Computed values

Calculations on VFeRh₂ [I4/mmm, #139] with DFT-r2SCAN yield a lightness (L*) of 85, an a* value of 0.00, a b* coordinate in CIELAB colour space of -2 and a chroma C* of 2.
Calculations on V₂RhC [P6₃/mmc, #194] with DFT-r2SCAN yield a lightness (L*) of 86, an a* value of -1, a b* coordinate in CIELAB colour space of 6 and a chroma C* of 6.